Relaxed structures from a DFT study of these cases:
- an O vacancy with added H near the interface of Al2O3 on GaN(0001)
- an O vacancy near the interface of Al2O3 on GaN(0001)

They can include metastable forms and reference structures, such as a clean host or a free molecule. Learned potentials proposed many of the starting structures, and made any amorphous part.

A periodic cell (Al52Ga75H5N75O78, net moment 1 μB), relaxed in r2SCAN:
285
Lattice="11.4785 0 0 -0.4415 11.47 0 -0.3313 -0.3754 23.6772" pbc="T T T"
N 7.865 5.5 0.024
N 0.798 10.094 0.029
N 8.748 2.457 0.107
N 2.535 4.02 0.056
N 10.96 4.791 0.098
N 6.961 8.556 0.141
N 6.54 0.176 0.221
N 0.34 1.694 0.181
N 4.747 6.271 0.158
N 1.684 7.07 0.248
N 3.899 9.367 0.174
N 10.045 7.838 0.301
N 9.156 10.892 0.288
Ga 5.161 1.489 0.663
Ga 2.159 2.209 0.691
Ga 7.363 3.742 0.672
Ga 4.314 4.476 0.749
Ga 2.546 10.636 0.74
Ga 10.482 3.018 0.764
Ga 1.225 5.249 0.793
Ga 9.582 6.003 0.8
Ga 6.557 6.751 0.77
Ga 3.479 7.577 0.822
Ga 0.345 8.364 0.84
Ga 5.664 9.831 0.819
Ga 10.971 11.345 0.799
Ga 8.3 0.736 0.853
Ga 8.681 9.086 0.892
N 5.184 1.449 2.651
N 2.112 2.212 2.661
N 10.504 2.981 2.714
N 7.395 3.735 2.667
N 4.308 4.496 2.706
N 1.227 5.269 2.736
N 9.612 6.018 2.749
N 6.53 6.79 2.727
N 2.541 10.629 2.701
N 10.955 11.381 2.737
N 8.287 0.697 2.777
N 3.437 7.567 2.755
N 0.353 8.336 2.771
N 8.72 9.093 2.81
N 5.646 9.857 2.754
Ga 3.43 0.944 3.336
Ga 5.639 3.222 3.331
Ga 6.505 0.189 3.362
Ga 0.354 1.706 3.356
Ga 8.728 2.493 3.367
Ga 2.548 3.984 3.36
Ga 10.943 4.755 3.39
Ga 7.841 5.504 3.364
Ga 4.763 6.277 3.363
Ga 1.672 7.048 3.398
Ga 10.057 7.804 3.396
Ga 6.953 8.57 3.408
Ga 3.868 9.362 3.373
Ga 0.797 10.118 3.404
Ga 9.18 10.887 3.397
N 6.515 0.179 5.314
N 3.418 0.938 5.297
N 0.345 1.698 5.316
N 8.74 2.477 5.324
N 5.639 3.229 5.294
N 2.539 3.99 5.322
N 10.942 4.755 5.346
N 7.847 5.52 5.32
N 4.757 6.291 5.32
N 1.662 7.045 5.348
N 10.059 7.806 5.349
N 3.864 9.356 5.326
N 0.782 10.106 5.348
N 9.185 10.878 5.343
N 6.962 8.584 5.352
Ga 8.291 0.684 5.945
Ga 5.181 1.449 5.936
Ga 4.31 4.503 5.938
Ga 11.389 -0.081 5.987
Ga 2.102 2.208 5.971
Ga 10.508 2.97 5.983
Ga 7.403 3.74 5.952
Ga 1.223 5.265 5.997
Ga 9.609 6.022 5.982
Ga 6.525 6.793 5.963
Ga 3.43 7.567 5.961
Ga 0.341 8.322 5.995
Ga 8.741 9.09 5.978
Ga 5.631 9.865 5.96
Ga 2.542 10.63 5.973
N -0.079 -0.092 7.947
N 8.299 0.672 7.896
N 5.168 1.448 7.884
N 2.093 2.21 7.938
N 7.405 3.74 7.907
N 4.306 4.514 7.896
N 9.601 6.016 7.944
N 6.53 6.808 7.919
N 3.422 7.573 7.919
N 8.753 9.087 7.937
N 5.628 9.871 7.915
N 2.527 10.627 7.929
N 10.517 2.965 7.953
N 1.214 5.269 7.977
N 0.338 8.313 7.957
Ga 6.52 0.203 8.51
Ga 8.733 2.453 8.528
Ga 5.629 3.225 8.497
Ga 4.758 6.303 8.517
Ga 6.972 8.606 8.531
Ga 3.855 9.362 8.546
Ga 3.413 0.935 8.567
Ga 0.346 1.673 8.62
Ga 2.557 3.986 8.561
Ga 10.913 4.756 8.61
Ga 7.832 5.521 8.573
Ga 1.672 7.062 8.594
Ga 10.056 7.788 8.598
Ga 0.78 10.088 8.612
Ga 9.19 10.881 8.568
N 6.512 0.247 10.446
N 5.623 3.224 10.437
N 3.39 0.934 10.53
N 8.733 2.451 10.467
N 2.588 3.989 10.543
N 4.763 6.32 10.467
N 6.975 8.649 10.489
N 3.845 9.379 10.503
N 9.211 10.884 10.519
N 0.344 1.638 10.625
N 10.894 4.757 10.617
N 7.789 5.521 10.552
N 1.697 7.056 10.595
N 10.05 7.754 10.566
N 0.784 10.029 10.587
Ga 5.63 9.951 11.013
Ga 5.162 1.471 11.105
Ga 10.464 2.922 11.116
Ga 7.381 3.696 11.064
Ga 4.381 4.531 11.053
Ga 1.243 5.257 11.084
Ga 6.499 6.865 11.109
Ga 3.478 7.603 11.134
Ga 8.764 9.119 11.099
Ga 8.282 0.669 11.163
Ga 2.109 2.217 11.201
Ga 2.517 10.626 11.2
Ga 9.512 6.018 11.291
Ga 0.321 8.252 11.254
Ga -0.525 11.287 11.287
H 8.31 0.597 12.696
O 5.348 10.173 12.835
O 7.296 3.24 12.874
O 4.927 4.659 12.906
O 6.47 7.364 12.939
O 4.915 1.629 12.963
O 1.209 5.176 12.955
O 3.925 7.548 12.98
O 8.998 8.997 12.953
O 1.814 2.519 13.06
O 10.371 2.959 13.055
O 8.922 6.131 13.147
O -0.297 10.766 13.11
O 2.527 10.91 13.076
O 0.153 7.916 13.189
Al 0.45 3.66 13.713
Al 8.105 7.676 13.691
Al 5.611 3.125 13.751
Al 4.37 6.054 13.819
Al 5.281 8.64 13.751
Al 4.175 11.22 13.829
Al 8.723 2.855 13.867
Al 10.535 9.266 14.047
Al 0.591 6.442 14.053
Al 1.128 11.191 14.289
H 2.929 5.75 14.549
Al 2.711 2.46 14.602
O 10.986 5.085 14.628
O 8.633 1.307 14.767
Al 9.276 5.688 14.925
O 6.892 8.627 14.903
O 4.259 9.545 14.929
O 4.12 3.464 14.986
O 5.541 0.493 15.125
O 9.608 7.6 15.079
O 3.026 0.807 15.212
O 0.421 0.859 15.177
O 8.849 3.993 15.165
O 0.723 9.694 15.214
O 6.597 2.948 15.274
O 9.447 10.262 15.266
Al 10.15 0.535 15.367
O 1.248 3.303 15.364
O 4.88 6.707 15.394
Al 7.034 1.18 15.67
O 7.527 5.964 15.771
O 1.156 6.382 15.805
Al 7.95 9.656 15.972
Al 2.963 6.525 16.108
Al 6.488 7.348 16.218
Al 7.416 4.2 16.311
Al 0.117 4.962 16.352
Al 4.49 0.885 16.551
Al 4.102 9.254 16.622
O 7.25 11.098 16.613
Al 0.59 2.01 16.674
Al 4.361 3.929 16.707
O 2.66 8.196 16.731
O 10.293 1.535 16.817
Al 1.069 9.12 16.821
O 10.045 5.814 16.89
Al 9.645 7.557 16.973
O 8.01 8.275 17.086
O 6.16 1.469 17.292
O 3.802 2.381 17.345
O 3.216 5.215 17.296
O 5.917 4.494 17.391
O 5.357 8.182 17.382
O -0.587 8.751 17.395
O 0.12 3.64 17.524
O 3.966 10.793 17.486
O 8.544 3.869 17.75
Al 7.137 0.366 18.138
O 1.47 1.361 18.075
Al 9.515 2.465 18.06
O 1.574 9.844 18.427
Al 9.117 5.353 18.685
O 8.498 1.186 18.793
O 9.677 7.173 18.947
Al 10.299 9.301 19.035
Al 3.401 2.362 19.078
Al 5.055 7.708 19.075
Al 1.546 -0.021 19.165
Al 5.908 4.663 19.22
O -0.622 11.01 19.225
O 2.179 3.694 19.332
Al 2.901 5.362 19.268
O 4.626 6.025 19.335
O 1.593 6.649 19.282
O 8.7 10.094 19.302
O 5.907 10.767 19.282
Al 0.342 3.484 19.374
O 3.716 8.813 19.424
Al 4.087 10.651 19.384
O 10.588 2.202 19.47
O 10.697 4.939 19.517
O 3.389 0.609 19.593
Al 1.911 8.445 19.618
Al 9.894 0.496 19.676
O 4.881 3.267 19.701
O 7.564 5.21 19.692
Al -0.234 6.667 19.823
O 6.503 8.074 19.932
Al 7.142 9.656 19.854
O 0.086 8.5 20.048
O 1.567 -0.294 21.101
O 6.75 2.074 21.347
O 0.556 3.621 21.29
O 3.024 5.194 21.251
O 3.951 10.616 21.318
O 9.352 0.622 21.401
O 2.015 8.619 21.441
O 3.399 2.303 21.494
O 5.807 4.806 21.5
Al 5.273 2.947 21.578
O 8.967 3.851 21.571
Al 7.616 5.14 21.646
O 10.793 6.343 21.563
O 7.268 9.748 21.618
Al 3.144 0.463 21.669
O 8.034 6.929 21.718
O 4.822 7.648 21.716
O 10.037 9.268 21.747
Al 2.247 3.68 21.845
Al 0.465 9.59 21.767
Al 8.365 2.13 21.903
Al 10.616 4.522 21.883
Al 6.634 8.067 21.891
Al 4.462 5.908 21.98
Al 3.64 8.993 22
Al 9.632 7.537 22.161
Al 8.775 10.478 22.153
H -0.015 1.297 22.836
H 6.25 -0.226 22.877
H 1.348 6.726 22.905
N 3.09 0.523 23.629
N 5.263 2.875 23.629

A periodic cell (Al52Ga75H5N75O78, charge +1), relaxed in r2SCAN:
285
Lattice="11.4785 0 0 -0.4415 11.47 0 -0.3313 -0.3754 23.6772" pbc="T T T"
N 7.853 5.494 0.037
N 0.793 10.086 0.033
N 8.739 2.452 0.113
N 2.525 4.004 0.098
N 10.951 4.786 0.112
N 6.958 8.552 0.15
N 6.537 0.172 0.229
N 0.337 1.685 0.187
N 4.746 6.262 0.15
N 3.901 9.364 0.187
N 1.683 7.063 0.251
N 10.04 7.831 0.31
N 9.149 10.882 0.3
Ga 5.157 1.479 0.678
Ga 2.158 2.19 0.708
Ga 7.354 3.733 0.674
Ga 2.541 10.624 0.749
Ga 10.477 3.01 0.761
Ga 4.313 4.472 0.754
Ga 1.218 5.246 0.8
Ga 9.576 5.998 0.802
Ga 6.548 6.749 0.769
Ga 3.482 7.57 0.814
Ga 0.343 8.358 0.836
Ga 5.666 9.829 0.824
Ga 10.966 11.336 0.795
Ga 8.296 0.731 0.855
Ga 8.678 9.079 0.897
N 5.189 1.447 2.664
N 2.121 2.206 2.674
N 10.511 2.977 2.714
N 7.398 3.733 2.67
N 4.315 4.497 2.712
N 1.234 5.271 2.74
N 6.532 6.792 2.727
N 2.547 10.628 2.71
N 10.962 11.38 2.736
N 8.29 0.696 2.779
N 9.618 6.018 2.75
N 3.445 7.568 2.751
N 0.362 8.339 2.769
N 8.726 9.095 2.815
N 5.651 9.861 2.759
Ga 3.438 0.941 3.346
Ga 5.643 3.22 3.331
Ga 6.511 0.189 3.367
Ga 0.363 1.703 3.352
Ga 8.735 2.49 3.356
Ga 2.556 3.983 3.354
Ga 10.951 4.755 3.378
Ga 7.845 5.505 3.35
Ga 4.767 6.279 3.358
Ga 1.682 7.051 3.388
Ga 10.067 7.808 3.383
Ga 6.957 8.574 3.401
Ga 3.874 9.362 3.371
Ga 0.804 10.121 3.402
Ga 9.188 10.892 3.39
N 6.526 0.185 5.318
N 3.435 0.946 5.308
N 0.369 1.704 5.311
N 8.754 2.477 5.311
N 5.649 3.232 5.293
N 2.556 3.995 5.314
N 10.962 4.76 5.332
N 7.86 5.527 5.302
N 4.767 6.299 5.312
N 1.682 7.055 5.336
N 10.08 7.82 5.334
N 6.973 8.598 5.342
N 3.877 9.365 5.325
N 0.803 10.121 5.347
N 9.203 10.894 5.337
Ga 8.3 0.689 5.941
Ga 5.197 1.453 5.947
Ga 7.419 3.743 5.923
Ga 4.324 4.511 5.929
Ga 9.627 6.034 5.942
Ga 6.539 6.805 5.935
Ga 8.755 9.105 5.949
Ga -0.07 -0.069 5.982
Ga 2.123 2.22 5.973
Ga 10.525 2.971 5.952
Ga 1.247 5.275 5.975
Ga 3.446 7.579 5.956
Ga 0.367 8.335 5.974
Ga 5.642 9.873 5.963
Ga 2.564 10.64 5.981
N -0.049 -0.068 7.945
N 8.307 0.678 7.895
N 5.19 1.454 7.9
N 2.126 2.237 7.944
N 10.542 2.964 7.911
N 7.433 3.743 7.869
N 4.327 4.528 7.883
N 1.252 5.289 7.947
N 9.634 6.038 7.896
N 6.555 6.825 7.88
N 3.446 7.589 7.91
N 0.383 8.34 7.929
N 8.777 9.115 7.898
N 5.643 9.878 7.918
N 2.564 10.649 7.939
Ga 6.532 0.201 8.537
Ga 8.761 2.461 8.493
Ga 5.656 3.243 8.476
Ga 10.95 4.758 8.525
Ga 7.857 5.532 8.493
Ga 4.788 6.32 8.493
Ga 10.091 7.826 8.521
Ga 7.002 8.619 8.502
Ga 9.214 10.899 8.548
Ga 3.434 0.957 8.594
Ga 0.38 1.704 8.608
Ga 2.584 4.016 8.571
Ga 1.701 7.078 8.584
Ga 3.876 9.366 8.572
Ga 0.818 10.112 8.599
N 8.771 2.457 10.43
N 5.668 3.256 10.401
N 4.817 6.341 10.422
N 7.031 8.652 10.445
N 6.518 0.225 10.491
N 10.931 4.752 10.487
N 7.839 5.525 10.454
N 10.103 7.81 10.466
N 3.864 9.368 10.536
N 9.249 10.913 10.501
N 3.4 0.973 10.567
N 0.39 1.705 10.616
N 2.609 4.052 10.568
N 1.719 7.082 10.579
N 0.832 10.083 10.574
Ga 7.436 3.719 10.985
Ga 4.429 4.57 11.047
Ga 9.581 6.036 11.039
Ga 5.67 9.895 11.043
Ga 8.308 0.684 11.137
Ga 5.188 1.511 11.12
Ga 10.489 2.963 11.094
Ga 1.226 5.3 11.09
Ga 6.564 6.855 11.053
Ga 8.807 9.136 11.068
Ga -0.037 -0.107 11.222
Ga 3.515 7.563 11.179
Ga 0.359 8.311 11.202
Ga 2.567 10.652 11.234
Ga 2.144 2.293 11.253
H 8.369 0.679 12.672
O 7.424 3.381 12.835
O 4.958 1.867 12.898
O 4.911 4.677 12.879
O 0.785 5.332 12.912
O 9.39 6.238 12.923
O 6.748 7.233 12.853
O 9.101 9.064 12.93
O 5.433 9.816 12.871
O 10.376 3.008 13.042
O 3.952 7.277 12.973
O 1.813 2.736 13.117
O 0.1 8.102 13.131
O -0.185 10.976 13.055
O 2.635 10.881 13.15
Al 5.764 3.24 13.579
Al 8.303 7.652 13.632
Al -0.436 6.495 13.672
Al 8.769 2.826 13.843
Al 0.379 3.776 13.782
Al 5.383 8.183 13.821
Al 10.664 9.522 13.919
Al 4.272 10.7 13.892
Al 4.146 5.798 14.049
Al 1.641 -0.091 14.323
O 8.581 1.275 14.737
Al 2.683 2.701 14.682
O 10.884 5.062 14.817
H 2.652 6.165 14.848
O 7.064 8.509 14.857
O 5.428 0.37 15.008
O 3.889 4.001 15.031
O 4.339 9.274 14.963
O 0.342 0.959 15.142
O 5.194 6.732 15.097
O 9.651 7.317 15.059
O 6.412 2.917 15.219
O 0.75 9.869 15.225
O 9.493 10.233 15.206
O 2.912 1.031 15.261
O 8.77 3.827 15.257
Al 9.171 5.519 15.346
Al 10.096 0.515 15.382
Al 6.936 1.09 15.544
O 1.163 3.408 15.48
O 7.485 5.792 15.91
Al 8.01 9.586 15.938
Al 6.555 7.276 16.189
Al 7.284 4.027 16.411
Al 2.433 6.517 16.448
Al 4.425 0.876 16.468
Al 0.011 4.839 16.506
O 7.228 11.021 16.52
Al 0.53 1.945 16.703
O 0.762 6.363 16.669
Al 4.087 9.142 16.66
Al 4.285 4.059 16.776
O 2.549 8.243 16.767
Al 1.009 9.232 16.842
O 10.258 1.351 16.903
O 9.821 5.685 17.051
Al 9.726 7.497 17.084
O 8.083 8.207 17.057
O 6.129 1.395 17.172
O 3.796 2.434 17.261
O 5.348 8.039 17.36
O 10.833 8.845 17.391
O 3.917 10.76 17.406
O 5.852 4.458 17.478
O 3.197 5.297 17.466
O -0.127 3.468 17.602
O 8.435 3.737 17.838
Al 7.129 0.317 18.047
O 1.484 1.366 18.102
Al 9.531 2.409 18.085
O 1.555 9.875 18.47
Al 9.053 5.266 18.734
O 8.452 1.127 18.782
Al 3.308 2.338 18.981
O 9.733 7.197 18.983
Al 5.057 7.664 19.081
Al 10.273 9.283 19.081
Al 1.513 -0.019 19.221
O 5.872 10.747 19.209
O 2.101 3.673 19.325
Al 5.861 4.627 19.311
O 8.668 10.072 19.328
Al 4.052 10.646 19.335
O -0.649 10.997 19.282
Al 2.876 5.333 19.386
O 1.615 6.645 19.421
O 3.716 8.799 19.369
Al 0.274 3.424 19.454
O 4.614 6.008 19.47
O 3.381 0.613 19.576
O 10.528 2.14 19.565
O 10.666 4.912 19.57
Al 1.912 8.449 19.639
Al 9.829 0.443 19.697
O 4.783 3.239 19.711
O 7.529 5.204 19.731
Al -0.213 6.652 19.855
O 6.493 8.075 19.937
Al 7.095 9.674 19.867
O 0.096 8.51 20.081
O 1.563 -0.282 21.13
O 0.533 3.584 21.34
O 3.002 5.135 21.304
O 3.949 10.611 21.298
O 9.296 0.594 21.424
O 6.719 2.066 21.353
O 5.791 4.76 21.504
O 2.029 8.642 21.457
O 3.378 2.272 21.565
Al 5.224 2.907 21.587
O 8.945 3.843 21.592
O 10.79 6.335 21.59
O 7.222 9.753 21.633
Al 3.147 0.449 21.688
Al 7.599 5.125 21.675
O 8.019 6.918 21.733
O 4.814 7.646 21.732
O 10.011 9.258 21.754
Al 0.458 9.585 21.765
Al 8.338 2.115 21.903
Al 2.225 3.632 21.899
Al 10.596 4.517 21.896
Al 6.622 8.062 21.894
Al 4.455 5.895 21.962
Al 3.648 9.002 22.016
Al 9.619 7.529 22.168
Al 8.744 10.459 22.167
H -0.01 1.291 22.843
H 6.245 -0.227 22.885
H 1.344 6.715 22.909
N 5.254 2.862 23.649
N 3.089 0.504 23.654

A periodic cell (Al52Ga75H5N75O78, charge -1), relaxed in r2SCAN:
285
Lattice="11.4785 0 0 -0.4415 11.47 0 -0.3313 -0.3754 23.6772" pbc="T T T"
N 2.509 4.018 0.046
N 7.843 5.508 0.043
N 0.775 10.096 0.038
N 8.722 2.472 0.116
N 10.931 4.796 0.116
N 6.944 8.561 0.148
N 6.522 0.181 0.231
N 0.319 1.698 0.186
N 4.726 6.276 0.186
N 1.664 7.072 0.248
N 3.886 9.374 0.179
N 10.02 7.842 0.295
N 9.133 10.904 0.281
Ga 5.141 1.494 0.666
Ga 2.145 2.211 0.682
Ga 7.333 3.752 0.675
Ga 4.289 4.473 0.742
Ga 2.529 10.637 0.733
Ga 8.281 0.745 0.849
Ga 10.46 3.02 0.765
Ga 1.209 5.246 0.782
Ga 9.555 6.01 0.801
Ga 6.538 6.756 0.772
Ga 3.46 7.585 0.817
Ga 0.321 8.364 0.827
Ga 5.649 9.834 0.819
Ga 10.948 11.346 0.79
Ga 8.663 9.096 0.882
N 5.173 1.443 2.663
N 2.101 2.207 2.662
N 10.492 2.976 2.718
N 7.385 3.732 2.679
N 4.293 4.49 2.711
N 1.216 5.264 2.732
N 6.519 6.787 2.735
N 2.529 10.624 2.703
N 10.943 11.378 2.735
N 8.277 0.696 2.777
N 9.601 6.016 2.754
N 3.423 7.564 2.756
N 0.341 8.33 2.765
N 8.711 9.093 2.806
N 5.637 9.855 2.759
Ga 3.418 0.939 3.335
Ga 5.628 3.217 3.33
Ga 6.496 0.185 3.362
Ga 0.345 1.701 3.353
Ga 8.718 2.489 3.369
Ga 2.536 3.978 3.357
Ga 10.934 4.751 3.385
Ga 7.83 5.499 3.365
Ga 4.75 6.272 3.355
Ga 1.661 7.042 3.391
Ga 10.047 7.802 3.389
Ga 6.945 8.567 3.403
Ga 3.856 9.357 3.367
Ga 0.785 10.112 3.395
Ga 9.17 10.886 3.392
N 6.515 0.171 5.312
N 3.415 0.928 5.298
N 0.342 1.688 5.314
N 8.739 2.466 5.326
N 5.639 3.217 5.294
N 2.534 3.977 5.318
N 10.94 4.742 5.34
N 7.845 5.506 5.319
N 4.754 6.279 5.311
N 1.659 7.031 5.341
N 10.058 7.795 5.34
N 6.962 8.573 5.345
N 3.859 9.343 5.317
N 0.778 10.096 5.339
N 9.183 10.871 5.337
Ga 5.18 1.438 5.94
Ga 4.309 4.489 5.932
Ga 5.628 9.854 5.95
Ga 11.388 -0.091 5.988
Ga 8.291 0.674 5.951
Ga 2.097 2.195 5.976
Ga 10.508 2.959 5.987
Ga 7.403 3.727 5.959
Ga 1.22 5.25 5.997
Ga 9.609 6.011 5.976
Ga 6.525 6.781 5.957
Ga 3.428 7.552 5.955
Ga 0.341 8.31 5.988
Ga 8.742 9.082 5.97
Ga 2.539 10.616 5.969
N -0.07 -0.107 7.941
N 8.308 0.655 7.896
N 5.176 1.429 7.883
N 2.094 2.191 7.935
N 10.525 2.946 7.949
N 7.416 3.718 7.91
N 4.313 4.491 7.878
N 9.612 5.997 7.929
N 6.541 6.788 7.903
N 3.43 7.546 7.904
N 0.348 8.294 7.939
N 8.767 9.075 7.916
N 5.63 9.851 7.89
N 2.533 10.603 7.915
N 1.22 5.244 7.967
Ga 6.527 0.173 8.514
Ga 8.748 2.432 8.549
Ga 5.634 3.21 8.506
Ga 4.77 6.275 8.513
Ga 6.982 8.595 8.512
Ga 3.863 9.335 8.543
Ga 3.417 0.91 8.565
Ga 0.347 1.655 8.639
Ga 2.571 3.966 8.565
Ga 10.918 4.737 8.617
Ga 7.847 5.507 8.574
Ga 1.678 7.038 8.589
Ga 10.066 7.771 8.588
Ga 0.787 10.067 8.613
Ga 9.202 10.863 8.576
N 6.526 0.2 10.436
N 5.635 3.207 10.435
N 4.79 6.281 10.444
N 6.999 8.639 10.438
N 3.396 0.898 10.508
N 8.765 2.426 10.483
N 2.609 3.962 10.528
N 7.822 5.505 10.538
N 10.067 7.735 10.532
N 3.856 9.333 10.48
N 9.234 10.868 10.516
N 0.347 1.619 10.632
N 10.905 4.738 10.604
N 1.702 7.016 10.561
N 0.796 10.002 10.568
Ga 5.642 9.898 11.043
Ga 5.179 1.431 11.081
Ga 7.402 3.68 11.051
Ga 4.397 4.513 11.107
Ga 1.254 5.218 11.083
Ga 6.524 6.854 11.088
Ga 3.488 7.549 11.122
Ga 8.781 9.097 11.089
Ga 8.291 0.638 11.176
Ga 2.126 2.187 11.201
Ga 10.49 2.917 11.184
Ga 2.536 10.582 11.2
Ga 9.542 6.016 11.303
Ga 0.335 8.222 11.256
Ga -0.501 11.253 11.316
H 8.293 0.533 12.705
O 7.33 3.26 12.844
O 6.557 7.416 12.841
O 5.316 10.046 12.836
O 4.956 1.571 12.901
O 1.252 5.118 12.937
O 3.854 7.409 12.932
O 9.073 8.977 12.916
O 1.835 2.467 13.028
O 4.843 4.619 12.967
O 10.423 3.064 13.114
O 9.019 6.163 13.144
O 0.2 7.868 13.126
O -0.252 10.721 13.118
O 2.532 10.824 13.051
Al 5.624 3.052 13.737
Al 8.118 7.711 13.674
Al 0.537 3.699 13.835
Al 5.254 8.492 13.819
Al 8.722 2.928 13.928
Al 4.181 11.111 13.871
Al 4.268 6.011 13.965
Al 1.002 6.528 14.042
Al 10.57 9.193 14.078
Al 1.158 11.042 14.343
Al 2.749 2.249 14.532
O 8.72 1.333 14.744
O 7.009 8.729 14.835
O -0.237 5.28 14.875
Al 9.386 5.789 14.915
O 4.229 9.562 14.919
O 4.24 3.063 14.966
O 5.14 7.07 15.044
O 5.621 0.488 15.07
O 9.645 7.664 15.111
O 3.09 0.609 15.166
O 0.503 0.767 15.246
O 6.776 2.96 15.182
O 8.974 4.096 15.173
O 0.674 9.533 15.235
O 9.47 10.296 15.218
H 3.728 5.199 15.264
Al 10.219 0.543 15.37
O 1.405 3.145 15.358
Al 7.099 1.192 15.633
O 7.521 6.024 15.674
Al 7.991 9.72 15.943
Al 6.53 7.445 16.134
Al 7.428 4.283 16.244
Al 2.405 6.558 16.267
Al 4.536 0.939 16.484
Al 4.188 4.032 16.54
Al 4.072 9.258 16.603
O 7.302 11.156 16.615
Al 0.642 2.062 16.674
Al -0.097 5.249 16.688
O 10.338 1.59 16.804
O 2.667 8.236 16.812
O 0.702 6.802 16.945
Al 0.93 8.865 16.876
O 9.737 5.878 16.977
Al 9.588 7.661 17.038
O 7.958 8.35 17.09
O 6.167 1.521 17.235
O 5.817 4.536 17.243
O 3.758 2.427 17.286
O 5.348 8.179 17.346
O 3.033 5.248 17.392
O 10.689 8.976 17.446
O 0.125 3.711 17.513
O 3.991 10.828 17.468
O 8.459 3.87 17.749
Al 9.481 2.491 18.024
Al 7.11 0.409 18.112
O 1.485 1.439 18.151
O 1.515 9.814 18.454
Al 9.02 5.4 18.694
O 8.474 1.219 18.779
Al 3.291 2.351 18.974
O 9.642 7.245 19.025
Al 5.039 7.711 19.023
Al 5.833 4.643 19.061
Al 10.253 9.369 19.118
Al 1.53 -0.029 19.167
Al 2.871 5.373 19.3
O 4.611 6.028 19.33
Al 4.074 10.673 19.347
O 5.891 10.827 19.28
O -0.646 11.077 19.307
Al 0.298 3.519 19.375
O 2.135 3.696 19.428
O 8.666 10.167 19.402
O 10.533 2.261 19.462
O 10.655 4.991 19.472
O 1.606 6.664 19.489
O 3.722 8.834 19.456
O 3.371 0.615 19.6
Al 9.855 0.555 19.693
O 4.821 3.279 19.663
O 7.459 5.22 19.666
Al 1.911 8.463 19.653
Al -0.247 6.705 19.836
O 6.458 8.113 19.934
Al 7.09 9.7 19.866
O 0.066 8.54 20.098
O 1.563 -0.277 21.133
O 0.496 3.642 21.31
O 3.022 5.187 21.293
O 3.961 10.641 21.333
O 9.316 0.666 21.425
O 6.71 2.091 21.355
O 3.399 2.304 21.543
Al 5.225 2.968 21.529
O 2.009 8.656 21.479
O 8.921 3.881 21.57
O 5.767 4.791 21.573
Al 7.551 5.144 21.62
O 10.752 6.344 21.576
O 7.213 9.769 21.641
Al 3.146 0.473 21.66
O 7.989 6.927 21.716
Al 2.218 3.674 21.803
O 4.806 7.647 21.75
O 9.994 9.281 21.765
Al 0.451 9.603 21.763
Al 8.322 2.157 21.907
Al 10.571 4.541 21.904
Al 6.599 8.078 21.879
Al 4.445 5.909 22.002
Al 3.641 9.014 21.991
Al 9.591 7.545 22.147
Al 8.736 10.499 22.135
H -0.037 1.303 22.842
H 6.224 -0.224 22.887
H 1.337 6.727 22.905
N 3.074 0.523 23.645
N 5.244 2.873 23.657
